We ran DFT (PBE) on In at the Si position (InSi) in a sheet of SiTe₂ (14.3% In) and found that its D(E) averaged from about 0.4 eV below to about 0.4 eV above EF is 0.488 states/eV per atom.
When NiFe(101̄0) surface (space group R3̄m) (5.1 Å film) is calculated with DFT (PBE), the magnetic moment per atom is 1.80 μ_B/atom.
When S at the C position (SC) in HfC (space group I4/mmm) (under +0.5% of biaxial strain in the (001) plane, 1 in 16) is calculated with DFT (PBEsol), the cell length a is 3.272 angstrom, the c lattice constant is 4.645 angstrom, the average distance from the impurity site to the 6 nearest atoms is 2.440 angstrom and the volume change per atom is 1.063 %.
We ran SevenNet-0+D3(BJ) (machine-learned potential) on a neutral Ge vacancy defect (VGe) (site 3 of 3) in ordered Ge₁.₅Si₁.₅N₄ (space group Pm) (28-atom cell, from the pure elements) and found that its formation energy is 9.00 eV.
When the (100) surface of rutile VO2 (space group P42/mnm) (9.2 Å film) is calculated with DFT (PBE), the magnetic moment per atom is 0.33 μ_B/atom.
When a neutral S vacancy (next to 3 W) in NbWS2Se2 (space group P3m1) (24-atom cell) is calculated with r2SCAN+SOC, the D(E) averaged from about 0.4 eV below to about 0.4 eV above EF is 0.413 states/eV per atom.
We ran vdW-DF2 on Ag4I3Br (space group Pm-3m) and found that its formation energy per atom is -0.57 eV per atom.
As measured, YSi (Cmcm) has a formation enthalpy of -135 kJ/mol (298 K). We ran DFT (PBE) on CrB-type YSi and found that its formation energy per atom is -0.86 eV per atom.